Simulation summary

compound & space group & method & hole mass (harmonic mean over directions) [m_e] \\
\hline
Zn2SnSiAs4 & I-42m & TASK & 0.160 \\
InSc$_{3}$BN$_{5}$ & Imm2, #44 & LDA & 0.667 \\